[DFT-r2SCAN] Sn7Ge16WO48 [C2] (remark: the magnetic order is undecided): maximum on-site magnetic moment = 0.80 Bohr magnetons, saturation magnetization = 0.02 T, energy advantage of parallel spin alignment over the best alternative arrangement = 0.0 meV per magnetic atom
[r2SCAN+U+rVV10] molybdenum trichloride [P-31c]: maximum on-site magnetic moment = 2.13 Bohr magnetons, saturation magnetization = 0.00 T, energy advantage of parallel spin alignment over the best alternative arrangement = -13 meV per magnetic atom
[DFT-r2SCAN] CoIr2 [Immm] (remark: the magnetic order is undecided): maximum on-site magnetic moment = 1.77 Bohr magnetons, saturation magnetization = 0.48 T, magnitude of the spin polarization at the Fermi level = 1 %, energy advantage of parallel spin alignment over the best alternative arrangement = 0.0 meV per magnetic atom
[r2SCAN+rVV10] Ag16Hg8Sn7VSe8S24 [Cm] (remark: the magnetic order is undecided): maximum on-site magnetic moment = 0.96 Bohr magnetons, saturation magnetization = 0.01 T, energy advantage of parallel spin alignment over the best alternative arrangement = 0.0 meV per magnetic atom
[r2SCAN+rVV10] Ba5In [C2/m]: maximum on-site magnetic moment = 0.17 Bohr magnetons, saturation magnetization = 0.00 T, magnitude of the spin polarization at the Fermi level = 0.00 %, energy advantage of parallel spin alignment over the best alternative arrangement = -21 meV per magnetic atom
[DFT-r2SCAN] Zr3V3C [Fd-3m]: maximum on-site magnetic moment = 1.28 Bohr magnetons, saturation magnetization = 0.00 T, magnitude of the spin polarization at the Fermi level = 0.00 %, energy advantage of parallel spin alignment over the best alternative arrangement = -7 meV per magnetic atom
[DFT-r2SCAN] Mn3Ge5Br16 [Cm] (remark: the magnetic order is undecided): maximum on-site magnetic moment = 4.50 Bohr magnetons, saturation magnetization = 0.08 T, energy advantage of parallel spin alignment over the best alternative arrangement = -3 meV per magnetic atom
[DFT-r2SCAN] Ba4Rh [Cmce] (remark: the magnetic order is undecided): maximum on-site magnetic moment = 0.02 Bohr magnetons, saturation magnetization = 0.02 T, magnitude of the spin polarization at the Fermi level = 2 %